DFT results

Within PBEsol, BaCuIn₅ intermetallic (P4/mmm, no. 123) is found to have a ΔHf of -0.2 eV atom⁻¹.

lead tin selenide (Pb₃SnSe₄) (P4/mmm, no. 123) was studied in MS-B86bl, where its ΔHf equals -0.4 eV atom⁻¹.

Within HSE06, ordered Lu₃Al₀.₅Ga₀.₅N (Fm3̄m, no. 225) is found to have a ΔHf of -1.0 eV atom⁻¹.

güggenite (MgCu₂O₃) was studied in vdW-DF-cx (remark: doubtful: it includes the strain energy of another functional's geometry), where its ΔHf equals -1.4 eV atom⁻¹.

Within MACE-MPA-0 (machine-learned potential), Ga3AlP2Sb2 (Pmm2) is found to have a ΔHf of -0.3 eV atom⁻¹.

Within vdW-DF3-opt1, SrMgGa₃ intermetallic (I4̄m2, no. 119) is found to have a ΔHf of -0.4 eV atom⁻¹.

Fe2P-type Pt₂Ge was studied in r2SCAN-L (remark: doubtful: it includes the strain energy of another functional's geometry), where its ΔHf equals -0.3 eV atom⁻¹.

Within PBEsol, HgGaAlTe₃Se (P1, no. 1) is found to have a ΔHf of -0.4 eV atom⁻¹.

ZrPd₅ intermetallic (Cmmm, no. 65) was studied in WC, where its ΔHf equals -0.6 eV atom⁻¹.

BaScSiF (P4/nmm, no. 129) was studied in PBEsol, where its ΔHf equals -1.8 eV atom⁻¹.

Within rMS-RPBEl, titanium niobium boride (TiNb₂B₄) (Immm, no. 71) is found to have a ΔHf of -0.9 eV atom⁻¹.

Li4OBrI (I4mm) was studied in LDA (remark: doubtful: it includes the strain energy of another functional's geometry), where its ΔHf equals -1.8 eV atom⁻¹.